Ni on Ir's site in IrAl (Pm-3m) was studied in RPBE on r²SCAN geometries (remark: not checked against measurements; may not be converged with the cell's size), where its defect formation energy of dissolved Ni, chemical potentials fixed by bulk Ni and bulk Ir equals 0.54 eV.

the Ru(acac)2(CO)2* → Ru(CH3C(O)CHC(CH2)O)(acac)(CO)2* + H* step on Ru(0001) with 3.8 NH per 100 Å² preadsorbed (1.59 nm² cell, acac: acetylacetonate) was studied in optB88-vdW//rev-vdW-DF2 (remark: the same calculation in rev-vdW-DF2 missed its lab check on clean surfaces' barriers), where its Ea from the adsorbed reactant equals 0.23 eV and its ΔETS relative to the clean surface (gas-phase reference for both) equals 0.65 eV.

Within r²SCAN ΔSCF, an O atom (bonded to 1 Hf at 2.06 Å, 2 Zr at 2.20 to 2.21 Å and 1 La at 2.59 Å; bonded to the added La; 3.7 Å into the orthorhombic Hf0.5Zr0.5O2 from the electrode's outer plane that the polarization points towards) at La on Hf's site (2.4 Å into the orthorhombic Hf0.5Zr0.5O2 from the electrode's outer plane that the polarization points towards) in a stack of orthorhombic Hf0.5Zr0.5O2 MIM structure with W(001) electrodes (remark: atoms' shifts narrowly missed their lab check; one small model of the interface) is found to have an O 1s core-level shift relative to the same atom in the defect-free structure of -0.21 eV.

Within HISS, a Pt_Al center in α-aluminum(III) oxide (total spin moment of 2 μB in the -1 charge state and 1 μB in the -2 charge state) (remark: one charge is never the lowest (negative U); such values missed their lab check) is found to have a reorganization energy in charge state -1, from the optimized geometry of charge state -2 of 2.34 eV, a dimensionless Huang–Rhys coupling constant S for the defect relaxing in charge state -1 from its charge -2 geometry of 96, a ħΩ (charge -1, -1/-2 configuration coordinate) of 21 meV, a reorganization energy in charge state -2, from the optimized geometry of charge state -1 of 1.84 eV, a dimensionless Huang–Rhys coupling constant S for the defect relaxing in charge state -2 from its charge -1 geometry of 99 and a ħΩ (charge -2, -1/-2 configuration coordinate) of 15 meV.

Within r²SCAN with half a core hole, an O atom (of a hydroxyl; neighbours Ga at 1.87 Å (which has 4 O), Ga at 1.89 Å (5 O); H at 1.016 Å; 1.02 Å from the defect) at interstitial H (charge +1; as a hydroxyl; nearest metals Ga at 2.3 Å, Ga at 2.6 Å, In at 2.7 Å, Ga at 2.8 Å and In at 3.0 Å) in amorphous In-Ga-Zn oxide (In:Ga:Zn = 1:2:1) (1 eV broadening, energy scale calibrated to ZnO's measured peak) (remark: not checked against measurements; a learned potential made the glass) is found to have an O K-edge XAS peak cross-section (1st of 3 peaks) of 1.34 Mb, an absolute height of the 2nd of 3 peaks in the oxygen K-edge absorption spectrum of 1.43 Mb and an oxygen K-edge X-ray absorption cross section at peak 3 of 3 of 0.48 Mb.

Within LAK on r²SCAN geometries, an O atom (bonded to 2 In and 2 Zn; 3.31 Å from the defect) at interstitial H (charge -1; as a hydroxyl; nearest metals In at 2.5 Å, Zn at 2.5 Å, Zn at 2.6 Å, Zn at 2.6 Å and Zn at 2.7 Å) in amorphous In-Zn-O with In:Zn = 1:3 (remark: such values missed their lab check; a learned potential made the glass; it may ionize in a larger cell; metals trap two of the electrons, and in HSE06 such forms are almost never as stable as charge +1; includes a lasting rearrangement of the glass) is found to have a C_Q(¹⁷O) of 2.59 MHz.

The N_i–Zr_Hf complex in monoclinic hafnium(IV) oxide (charge 0, spin 1/2, about C1 symmetry, nucleus: O with 3 Hf at 2.04 to 2.15 Å, 2.51 Å from the atom with the most spin) was studied in HSE06 (remark: this charge is never the stable one), where its p-orbital spin population in the atom's PAW sphere equals 0.042 electrons.

Within HSE06-D3(BJ)//r²SCAN+rVV10, the reaction Ni* + 2 F* + HBr(g) → Ni vacancy + NiFBr(g) + HF(g) at a top Ni atom (originally bonded to 5 F) on NiF2(110) (1.20 nm² surface cell) (remark: r2SCAN+rVV10 missed its lab check on which materials etch) is found to have a net reaction energy per atom removed of 4.43 eV.